Computed values

Q: What does HSE06 give for perovskite YGaO3(1 0 0) [Pnma] (5.5 Å thin film)?
A: The surface energy is 1.26 J/m².

Q: What does r2SCAN give for the (100) surface of In2BSb3 [I-4m2] (6.4 Å film)?
A: The surface energy is 0.46 J/m².

Task: estimate the r2SCAN+SOC result for CsZnAs(0 1 0) [C2/m] (6.3 Å thin film) (remark: doubtful: it includes the strain energy of another functional's geometry).
Answer: surface energy 0.43 J/m²

Q: What does r2SCAN give for BaSr3Pd(1 0 0) [I4mm] (9.1 Å thin film)?
A: The surface energy is 0.39 J/m².

Task: estimate the rMS-RPBEl result for TlCdSb(0 1 0) [Pnma] (7.4 Å thin film) (remark: doubtful: it includes the strain energy of another functional's geometry).
Answer: surface energy 0.21 J/m²

Q: What does MS-B86bl give for Au3In2Sn(0 1 0) [P2_1/m] (3.8 Å thin film) (remark: doubtful: it includes the strain energy of another functional's geometry)?
A: The surface energy is 0.46 J/m².

Task: estimate the vdW-DF-cx result for La2Cu3Si(10-10) [P6_3/mmc] (9.5 Å thin film) (remark: doubtful: it includes the strain energy of another functional's geometry).
Answer: surface energy 1.42 J/m²

Q: What does WC give for RbNaO(1 0 0) [P4/nmm] (4.0 Å thin film) (remark: doubtful: it includes the strain energy of another functional's geometry)?
A: The surface energy is 0.13 J/m².

Q: What does r2SCAN+SOC give for Heusler ZrCu2In(1 1 0) (9.0 Å thin film)?
A: The surface energy is 1.58 J/m².

Q: What does HSEsol+SOC give for BaCu2Si(0 1 0) [Pmmn] (13.1 Å thin film) (remark: doubtful: it includes the strain energy of another functional's geometry)?
A: The surface energy is 0.92 J/m².

Task: estimate the PBEsol result for CsNaPtAs2(1 0 0) [Cmcm] (10.2 Å thin film).
Answer: surface energy 0.37 J/m²

Q: What does r2SCAN+SOC give for LaZr2Ga2(1 0 0) [I4/mmm] (4.3 Å thin film) (remark: doubtful: it includes the strain energy of another functional's geometry)?
A: The surface energy is 1.47 J/m².

Q: What does BEEF-vdW give for NbPtCu(11-20) [P-6m2] (6.5 Å thin film) (remark: doubtful: it includes the strain energy of another functional's geometry)?
A: The surface energy is 2.11 J/m².

Task: estimate the PBEsol+D3(BJ) result for BaZnIn3(1 0 0) [I4mm] (7.1 Å thin film) (remark: doubtful: it includes the strain energy of another functional's geometry).
Answer: surface energy 1.05 J/m²

Q: What does HISS give for Mn5FeCo6(0 1 0) [Cmmm] (6.0 Å thin film) (remark: doubtful: it includes the strain energy of another functional's geometry)?
A: The surface energy is 0.99 J/m².

Task: estimate the PBEsol result for Mg4Pd2GaAl(11-20) [P-6m2] (8.8 Å thin film).
Answer: surface energy 1.20 J/m²

Q: What does PBEsol give for the (100) surface of rutile GeO2 [P42/mnm] (4.4 Å film)?
A: The surface energy is 1.00 J/m².

Q: What does r2SCAN+SOC give for Zr3NbN3(0 0 1) [Cmcm] (6.9 Å thin film) (remark: doubtful: it includes the strain energy of another functional's geometry)?
A: The surface energy is 1.70 J/m².

Task: estimate the HSE06 result for the (11-20) surface of SrSnTeO6 [P312] (8.0 Å film).
Answer: surface energy 1.28 J/m²

Task: estimate the HISS+SOC result for NiAuZn3(0 1 0) [P2_1/m] (7.3 Å thin film) (remark: doubtful: it includes the strain energy of another functional's geometry).
Answer: surface energy 1.38 J/m²

Task: estimate the PET-OMat-S (machine-learned potential) result for CoPt2Ni3(11-20) [P3m1] (7.9 Å thin film).
Answer: surface energy 2.19 J/m²

Task: estimate the WC result for RuB(1 1 0) [I4_1md] (9.0 Å thin film) (remark: doubtful: it includes the strain energy of another functional's geometry).
Answer: surface energy 3.18 J/m²

Task: estimate the r2SCAN result for the (100) surface of ScZr2Zn5 [I4/mmm] (11.1 Å film).
Answer: surface energy 1.58 J/m²

Task: estimate the r2SCAN+SOC result for Hf3MoRu2(1 1 0) [P4/mmm] (4.5 Å thin film) (remark: doubtful: it includes the strain energy of another functional's geometry).
Answer: surface energy 2.27 J/m²